Calculated properties

- H2O on Cl-terminated Si0.5Ge0.5(100)-(2×1), with one Cl per dimer atom, molecularly adsorbed at 0.82 per nm²: HSE06-D3//r²SCAN+rVV10 (remark: not checked against measurements; one random arrangement of the alloy) adsorption energy E_ads (negative = exothermic) -0.45 eV